DFT results

Compound & Symmetry & Theory & Result \\
\hline
orthorhombic intermetallic TiCo5 & Cmmm & DFT (r2SCAN) & states at the Fermi level per eV per atom of its element (Ti 3d) 0.46; states at the Fermi level per eV per atom of its element (Co 3d) 0.58 \\
monoclinic intermetallic MnRuIr3 & C2/m & DFT (r2SCAN) & magnetic moment 0.00 μB/atom \\